Crystal & Symmetry & Case & Theory & Remark & Result \\
\hline
CuBSSe & Cc & - & DFT-PBEsol & - & electron effective mass 0.43 m0 \\
H$_6$RuSrZn & R3m, no. 160 & fixed SrRuCdH$_6$ cell & DFT-HSE06 & without LO-TO splitting & highest Γ-point phonon frequency 1906 cm-1 \\
LaNb2Ru3 & P4/mmm & +2.4% biaxial strain in the (100) plane & SevenNet-0 (machine-learned potential) & - & softest optical mode frequency at q = 0 (negative if unstable) 35.01 cm-1 \\
Ga$_2$MgN$_4$Si & Pmm2, no. 25 & - & DFT-PBEsol & without LO-TO splitting & highest Γ-point phonon frequency 880 cm-1 \\
Sr2OIBr & Ima2 & - & DFT-r2SCAN & - & average distance from Br to its 10 nearest neighbors 3.588 Å \\
MoRu$_4$Sc$_3$ & P4/mmm, no. 123 & - & DFT-PBEsol & - & elastic constant C$_{33}$ 301.3 GPa; elastic constant C$_{44}$ 75.66 GPa; Hill-averaged Poisson ratio 0.306; v$_L$ (polycrystal) 5.819 km/s; S-wave velocity of the polycrystalline material 3.075 km/s; Debye temperature from elastic constants 410.6 K \\
KLaSTe & R3m & - & WC & - & electron effective mass 0.62 m0 \\
La$_3$O$_4$ScSe$_4$ & C2, no. 5 & - & DFT-r2SCAN & - & crystal density 5.918 g/cm³; mean NN distance 2.295 Å; cell length a 5.962 Å; length of lattice vector b 13.31 Å; lattice parameter c 5.953 Å; angle between the a and c axes of the conventional cell 90.01 ° \\
C$_4$NbTaV$_2$ & Pmmm, no. 47 & - & DFT-HSE06 & - & average DOS within approximately ±0.2 eV of the Fermi level 0.366 states/eV per atom \\
AlBi₃Ga₃P & Pmm2 & - & PET-OMAD-S (machine-learned potential) & - & softest optical mode frequency at q = 0 (negative if unstable) 29.94 cm-1 \\
BaO$_6$V$_2$ & Pbam, no. 55 & - & PET-OMat-S+D3(BJ) (machine-learned potential) & doubtful: it relaxed to a cell whose proportions differ from the given one's by over 8% & softest optical mode frequency at q = 0 (negative if unstable) 31.82 cm-1 \\
SnSi4O9 & C2 & on the lattice of SnGe4O9 & DFT-PBEsol & - & calculated direct band gap 3.841 eV \\